Simulation summary

unsupported 8-cation-layer Hf0.5Zr0.5O2 (100) slab cleaved from the tetragonal P42/nmc phase, indexed on a 3.6 × 3.6 × 5.2 Å cell, Hf and Zr in alternate planes, with 2 × (O replaced by 2 F) on each face per 37 Å² cell
functional: r2SCAN+rVV10
remark: not checked against measurements; it may have no barrier to the lower form; only metastable; the k-mesh can miss a band edge
Eea relative to the bulk conduction-band edge (mean of both sides): 5.10 eV

unsupported 8-cation-layer ZrO2 (100) slab cleaved from the tetragonal P42/nmc phase, indexed on a 3.6 × 3.6 × 5.2 Å cell, with 1 × (O replaced by 2 F) on each face per 37 Å² cell
functional: r2SCAN+rVV10
remark: not checked against measurements; it may have no barrier to the lower form; only metastable; the k-mesh can miss a band edge
Eea relative to the bulk conduction-band edge (mean of both sides): 3.70 eV

unsupported 8-cation-layer HfO2 (100) slab cleaved from the tetragonal P42/nmc phase, indexed on a 3.6 × 3.6 × 5.2 Å cell, with 1 HCl taken up on each face per 37 Å² cell
functional: one-shot HSE06 on r2SCAN+rVV10 orbitals and geometries
remark: not checked against measurements; sensitive to the arrangement of H; the k-mesh can miss a band edge
Eea relative to the bulk conduction-band edge (mean of both sides): 2.52 eV

freestanding anatase-phase (I41/amd) TiO2 nanosheet with (100) faces and 8 cation layers, in-plane lattice relaxed, with areas as cut, bare
functional: one-shot HSE06 on r2SCAN+rVV10 orbitals and geometries
remark: not checked against measurements; one-shot gaps come out too wide in this compound; the k-mesh can miss a band edge
electron affinity averaged over both surfaces: 3.93 eV
computed band gap Eg (counting any surface states): 4.2 eV